Q: What does RPBE//rev-vdW-DF2 give for the reaction Pt(CH3)3(Cp)* → Pt(CH3)3* + (Cp)* on Si-terminated PtSi(011) (axes b < a < c) precovered with 15.8 Si per nm² (surface cell area 1.58 nm²) (remark: the search may have missed a lower arrangement of the layer; the clean surface's value is doubtful; DFT didn't follow the whole path; it binds differently on the clean surface)?
A: The energy of the transition state less that on the clean surface, both relative to the gas is 0.33 eV.

Task: estimate the r2SCAN+rVV10//rev-vdW-DF2 result for the dissociation of adsorbed RuOF4 into adsorbed RuF4 and O on Zn-precovered Ru(0001) (15.7 Zn atoms per nm²) (surface cell area 1.02 nm²) (remark: the same calculation in rev-vdW-DF2 missed its lab check on clean surfaces' barriers; the barrier may be far too high, as the path may not begin at the reactant's lowest pose; it binds differently on the clean surface).
Answer: energy of the transition state less that on the clean surface, both relative to the gas 1.97 eV